Crystal & Symmetry & Theory & Result \\
\hline
intermetallic La2Cu5Zn12 & R-3m & r2SCAN+rVV10 & mean atomic volume 15 Å^3/atom \\
pyrochlore Sc2Si2O7 & Fd-3m & r2SCAN+rVV10 & formation energy -3.5 eV atom⁻¹ \\